Calculated properties

* L10 FeNi (P4/mmm): MEAM (force field) G_VRH 70.91 GPa, isotropic Young's modulus in the Voigt–Reuss–Hill (VRH) scheme 188.0 GPa, elastic constant C11 333.0 GPa, elastic constant C12 90.92 GPa, elastic constant C13 111.0 GPa, elastic constant C33 325.6 GPa
* Ge3C (P-4m2): PET-OMAD-S (machine-learned potential) G_VRH 57.04 GPa, isotropic Young's modulus in the Voigt–Reuss–Hill (VRH) scheme 144.6 GPa, elastic constant C11 170.2 GPa, elastic constant C12 62.16 GPa, elastic constant C13 74.93 GPa, elastic constant C33 170.8 GPa